Crystal, Symmetry, Functional, Calculated VBM–CBM gap [eV]
CaCo2Ge2, No. 129, r2SCAN meta-GGA, 0.00